[RPBE ΔSCF on r2SCAN+rVV10 geometries] bare Pt(111), Mo atom (bonded to 6 C) of intact adsorbed Mo(CO)6, coverage 0.94 per nm² (remark: not checked against measurements; at best metastable, as a reacted form is lower; less sure for a transition metal in a compound): Mo 3d5/2 core-level shift vs. Mo bonded to 6 C in gaseous molybdenum hexacarbonyl (adsorbate-free surface work function added) = -1.32 eV
[HSE06 ΔSCF on r2SCAN+rVV10 geometries] bare, unpassivated (1̄11) surface of the monoclinic polymorph of HfO₂, Mo atom (bonded to O and 4 Cl, and to O of the surface) of intact adsorbed MoOCl4, adsorbate coverage of 0.76 per nm² (remark: not checked against measurements; less sure, as electrons probably drifted into a level that the hole pulls down; less sure for a transition metal in a compound): Mo 3d5/2 XPS chemical shift with respect to Mo bound to O and 4 Cl in gas-phase MoOCl₄ = -2.02 eV